Simulation summary

- hexagonal AlGaIn₂O₆ [P6̄m2, hexagonal], -2.25% biaxial strain in the (0001) plane, other dimensions held: HSE06@PBE theoretical band gap 3.9 eV